- AuInSb (F-43m), (110) surface, 4.7 Å film: r2SCAN+SOC work function 4.55 eV
- CoRu₂Sc₃ (No. 65), (010) facet, d_slab = 19.9 Å: HSE06 work function 4.14 eV